Calculated properties

Q: What does DFT (r2SCAN) give for Sc9Ni5Ge8 in Immm, No. 71?
A: The Drude plasma frequency is 2.34 eV, the Fermi velocity vF (rms) is 2.77 ×10⁵ m/s, the ρ0 × λ is 26.5 ×10⁻¹⁶ Ω m², the lowest plasma frequency ωp is 1.41 eV, the maximum plasma frequency is 3.30 eV and the ρ0λ along the best axis is 14.2 ×10⁻¹⁶ Ω m².

Q: What does DFT (r2SCAN) give for Ca3Rh2Sn7 in Cmmm, No. 65?
A: The Drude plasma frequency is 4.01 eV, the Fermi velocity vF (rms) is 5.69 ×10⁵ m/s, the ρ0 × λ is 18.4 ×10⁻¹⁶ Ω m², the lowest plasma frequency ωp is 2.56 eV, the maximum plasma frequency is 4.58 eV and the ρ0λ along the best axis is 14.3 ×10⁻¹⁶ Ω m².

Task: estimate the DFT (r2SCAN) result for Sc4Hf2Sn3C3 in C2/c, No. 15.
Answer: Drude plasma frequency 3.38 eV, Fermi velocity vF (rms) 5.21 ×10⁵ m/s, ρ0 × λ 25.1 ×10⁻¹⁶ Ω m², lowest plasma frequency ωp 1.60 eV, maximum plasma frequency 4.00 eV and ρ0λ along the best axis 18.3 ×10⁻¹⁶ Ω m²

Q: What does DFT (r2SCAN) give for MgNbRu2 in Fm-3m, No. 225?
A: The Drude plasma frequency is 5.03 eV, the Fermi velocity vF (rms) is 4.62 ×10⁵ m/s and the ρ0 × λ is 9.43 ×10⁻¹⁶ Ω m².